Simulation summary

With transition-state theory on r2SCAN+rVV10, we obtain for the reaction C4H11OSi* + H* → C4H12OSi at a full inhibitor layer of butylsilane (bound by SiH3(nBu) + H* → SiC4H11* + H2; 2.7 per nm²) on amorphous Al2O3 surface with an OH density of 7.2 nm⁻² (A = 1.11 nm² per cell) (remark: this method missed its lab check on layers' densities and losses; one patch of a glass that a learned potential made; the reference surface relaxed to a lower form; the slab has a lower form) a log10[k_des(product) (s⁻¹)] at 250 °C of 6.6.
Calculations on cadmium substituting for zirconium (Cd_Zr) in monoclinic zirconium(IV) oxide (lowest-energy configuration for each charge state) with DFT (r2SCAN) (remark: not checked against measurements) yield a lowest eigenvalue of the elastic dipole tensor in charge state -2, with the Fermi level at the VBM (positive for lattice expansion) of 4.9 eV, a middle of the three eigenvalues of the elastic dipole P, charge state q = -2, Fermi level pinned at the VBM, P > 0 for expansion of 8.1 eV and a most positive principal value of the elastic dipole tensor for charge state -2, Fermi level pinned at the VBM (positive for an expansive defect) of 15.0 eV.
With binary-encounter-Bethe (BEB) theory on Hartree-Fock orbitals with an ωB97M-V threshold, we obtain for gaseous GeCl(NH2) (name: amidochlorogermanium) (remark: not checked against measurements) a total electron ionization cross section at 10 eV of 0.00662 Å², a total electron ionization cross section at 12 eV of 0.421 Å², a total electron ionization cross section at 15 eV of 1.74 Å², a total electron ionization cross section at 20 eV of 3.90 Å², a total electron ionization cross section at 30 eV of 6.74 Å² and a total electron ionization cross section at 50 eV of 8.85 Å².
With DFT (r2SCAN), we obtain for copper substituting for cadmium (Cu_Cd) in zincblende cadmium monosulfide (space group F-43m) an unpaired-spin count for q = 0 of 1 and an unpaired-spin count for q = -1 of 0.0.
Calculations on AP-stacked bilayer ZrSe2 along the sliding path from AbC AcB to AbC BaC (atomic planes listed from the bottom, A/B/C for anions and a/b/c for cations) with rev-vdW-DF2 (remark: the same calculation in r2SCAN+rVV10 missed its lab check; sensitive to the choice of valence shells) yield a Frenkel–Kontorova soliton width for a shear wall of 4.35 nm.
Calculations on Sn-substituted HfO2 with the tetragonal P42/nmc structure and an Sn cation fraction of 25% (fully relaxed, single Hf24Sn8O64 SQS) with DFT (r2SCAN) (remark: not checked against measurements; the tetragonal cell is distorted, and is tetragonal only on average) yield a ⟨ε∞⟩ of 4.58.
With ωB97X-D3(BJ), we obtain for gaseous SiF2(NCO) (name: difluoro(isocyanato)silicon) a q_Hirshfeld(Si) of 0.53 e, a net charge on each F atom from Hirshfeld population analysis of -0.18 e, a Hirshfeld charge on the isocyanato ligand of -0.16 e, an unpaired spin population on silicon from Hirshfeld analysis of 0.75, an unpaired spin population on each fluorine from Hirshfeld analysis of 0.07 and a Hirshfeld spin population on the isocyanato ligand of 0.12.
Calculations on an In atom (bonded to 6 O at 2.08 to 2.50 Å) in amorphous In-Zn oxide (In:Zn = 1:1) (defect-free, quenched sample 2) with LAK on r2SCAN geometries (remark: such values missed their lab check, which had only other elements; a learned potential made the glass) yield a quadrupole coupling constant C_Q of ¹¹⁵In of -248 MHz.
With hybrid DFT (HSE06), we obtain for a magnesium interstitial (Mg_i) in zincblende carborundum (in the lowest-energy configuration along its migration path) (remark: not checked against measurements) an elastic dipole P at charge +2, Fermi level at the valence band maximum, with Pij = P δij (positive for expansion of the host) of 18.8 eV.
With DFT (r2SCAN), we obtain for B at an interstitial site in the Σ3(111)[1-10] symmetric tilt grain boundary of bcc W (coverage of 1 B per 0.17 nm² of grain boundary, strained in tension perpendicular to the boundary at 0 K without Poisson contraction, 30-site bicrystal supercell with a smallest lateral dimension of 4.5 Å and boundaries separated by 14 Å) a mean lateral stress (at the highest normal stress, tension positive) of 24.9 GPa and a shear stress on the boundary plane (at the highest normal stress) of 0.0 GPa.
With DFT (LDA), we obtain for t-phase ZrO2 (P42/nmc) with 9.38% Cd (cation-site basis) and 4.69% compensating O vacancies (O-site basis) (fully relaxed, single Zr29Cd3O61 SQS) (remark: not checked against measurements) a ⟨ε∞⟩ of 5.47.
Calculations on B3-type Al0.67Sc0.33N with Gd at 8.33% cation-site occupancy (fully relaxed, single Al28Sc16Gd4N48 SQS) with HSE06 on r2SCAN+rVV10 geometries (remark: not checked against measurements; 4f levels left out) yield a VBO vs. wurtzite phase, anion-site alignment of -0.01 eV and a conduction-band offset relative to the wurtzite phase, aligned at the anions of -0.61 eV.